DFT results

TaMo in P4mm, (110) surface, 4.5 Å film; DFT (PBEsol) (remark: doubtful); D(E) averaged from about 0.2 eV below to about 0.2 eV above EF: 1.239 states/eV per atom
MgScRhPt in F-43m; DFT (PBEsol); mean atomic volume: 15.7 A^3/atom
La2AsTe in R-3m; PET-OMAD-S (machine-learned potential) (remark: without LO-TO splitting); top zone-centre optical mode: 161 1/cm
La2Pd6Zn in P-3m1, (10-11) surface, 7.6 Å film; r2SCAN meta-GGA; D(E) averaged from about 0.2 eV below to about 0.2 eV above EF: 0.293 states/eV per atom
Ta4N3 in Fmmm; DFT (PBEsol); D(E) averaged from about 0.4 eV below to about 0.4 eV above EF: 0.334 states/eV per atom
ordered Hf0.5Ti0.5Nb3 in Cmmm, tantalum substitutional on niobium (next to 2 Hf, 10 Nb and 2 Ti), 1 in 24; HSE06 hybrid DFT (remark: doubtful: it includes the strain energy of another functional's geometry); substitution energy: -0.07 eV
LaIrSiN in P4/nmm; r2SCAN meta-GGA; unit-cell parameter a: 4.017 Å; cell parameter along the c axis: 8.221 Å
WMo3S2Se6 in Pm, Cr substituting for Mo (site 2 of 3), 1 in 6; M06-SX; computed widest DOS gap near the Fermi level EF: 1.377 eV; computed energy of the lowest unoccupied state relative to the highest occupied state: 1.377 eV
FeCoPt in I4mm, (110) surface, 3.8 Å film; PBEsol+DMFT; largest paramagnetic-state d-shell local moment at long times: 2.812 μ_B; largest equal-time local magnetic moment of any d shell: 2.963 μ_B
ScAlO3 perovskite, hafnium substitutional on aluminum, 1 in 8; r2SCAN meta-GGA; M_tot per cell: 1 μ_B
Ba2Ag4InSn3 in C222, cadmium substitutional on tin (5-fold site), 1 in 9; BEEF-vdW (remark: doubtful: it includes the strain energy of another functional's geometry); substitution energy: 0.32 eV
ThCo9Si2 in I41/amd, neutral silicon vacancy, 24-atom cell; r2SCAN+rVV10; D(E) averaged from about 0.4 eV below to about 0.4 eV above EF: 0.911 states/eV per atom; DOS spin polarization near EF: -50.94 %; M_tot per cell: 26.77 μ_B; largest on-site spin moment: 1.802 μ_B
CoNi2Si6 in C2/m, (100) surface, 3.8 Å film; r2SCAN meta-GGA; electron work function: 4.70 eV
LaFeCoB2 in I-4m2, neutral antisite iron on the cobalt sublattice, 25-atom cell, from the pure elements; r2SCAN+rVV10; E_form: 0.78 eV
ZrIrP in P-62m; r2SCAN meta-GGA; mean atomic volume: 15.5 A^3/atom
Cu4ZnGe in P-1; optPBE-vdW; D(E) averaged from about 0.4 eV below to about 0.4 eV above EF: 0.271 states/eV per atom
Au3In5Sn in P3m1, neutral antisite gold on the indium sublattice (site 1 of 5), 36-atom cell, from the pure elements; optB88-vdW (remark: doubtful: it includes the strain energy of another functional's geometry); E_form: 0.10 eV
Y2Sb in P4/nmm, (100) surface, 8.8 Å film; r2SCAN+SOC; electron work function: 3.27 eV
CaBiO2Cl in P21/m, (010) surface, 10.2 Å film; HSE06 hybrid DFT; average nearest-neighbor distance ⟨dNN⟩: 2.261 Å; slab thickness between the outermost nuclei: 8.262 Å; shortest interatomic contact: 2.041 Å
delta′-Ti2N, indium substitutional on titanium, 1 in 20; PET-OMat-S (machine-learned potential); substitution energy: 3.48 eV
PtB in P-3m1, (10-10) surface, 13.3 Å film; r2SCAN+SOC; D(E) averaged from about 0.2 eV below to about 0.2 eV above EF: 0.206 states/eV per atom
Cd3In2O6 in R3m, phosphorus substitutional on oxygen (site 3 of 6), 5.56% P; r2SCAN meta-GGA; M_tot per cell: 1 μ_B; largest on-site spin moment: 0.372 μ_B
ordered Mg0.25Cd0.5Zn0.25Se in P-42m, neutral selenium vacancy, 32-atom cell; r2SCAN meta-GGA; average outward relaxation of the first-neighbor shell around the defect: -0.213 Å; largest displacement of a host atom: 0.724 Å
InAsO4 in Cmcm, neutral oxygen vacancy (3-fold site), 36-atom cell; RS-DDH; computed widest DOS gap near the Fermi level EF: 3.985 eV; computed energy of the lowest unoccupied state relative to the highest occupied state: 3.985 eV
In2AlN2As in Imm2, tin substitutional on indium, 1 in 10; DFT (PBEsol); substitution energy: 0.71 eV
SnS2 in R-3m; r2SCAN+D3(BJ); unit-cell parameter a: 3.660 Å; cell parameter along the c axis: 53.57 Å; vs experiment: a = 3.647, c = 53.118 Å (18R)
Tb2NiAs2 in P63/mmc, phosphorus substitutional on arsenic (3-fold site), 1 in 12; r2SCAN meta-GGA; D(E) averaged from about 0.4 eV below to about 0.4 eV above EF: 0.485 states/eV per atom; DOS spin polarization near EF: -41.10 %; M_tot per cell: 72.22 μ_B; largest on-site spin moment: 5.982 μ_B
2H-NbSe2, tellurium substitutional on niobium, 1 in 8; DFT-LDA; D(E) averaged from about 0.4 eV below to about 0.4 eV above EF: 0.628 states/eV per atom
PdNiGe in P-62m, (10-10) surface, 10.8 Å film; HSE12s; computed bandgap: 0.00 eV
Ni4Pd3Al in Fmmm; DFT (PBEsol); net spin moment: 0.26 μB/atom
Hf2B3 in Cmcm, (100) surface, 5.2 Å film; DFT (PBEsol); electron work function: 4.60 eV
LiNbIrAl in F-43m; r2SCAN meta-GGA; mean atomic volume: 14.5 A^3/atom